{"compound": "Al2BAs2O8(AsO4)", "space_group": "C2", "method": "GW (G0W0 from r2SCAN)", "calculated bandgap energy [eV]": 7.77}
{"compound": "delafossite CuCoO2", "system": "start: r²SCAN", "method": "GW (G0W0 from r2SCAN)", "calculated bandgap energy [eV]": 1.26}